First-principles data

r2SCAN on HSE06 geometries predicts that the complex formed by F at the O position and P at the Si position in quartz (silicon(IV) oxide) [P3₂21] (charge +1, spin 1/2, about C1 symmetry, nucleus: O with 1 P at 1.55 Å and 1 Si at 1.68 Å, 1.55 Å from the atom with the most spin) (remark: this charge is never the stable one) has a ¹⁷O NQCC of -6.49 MHz and a Voronoi spin population of the atom of 0.103 electrons.